r2SCAN+rVV10 run on (NH4)2B4O7·H2O (space group C2), window: 50 400 (remark: with a line 90% as strong at 216 cm⁻¹) finished: position of the strongest infrared absorption line in the range 50 to 400 cm⁻¹ = 209 cm-1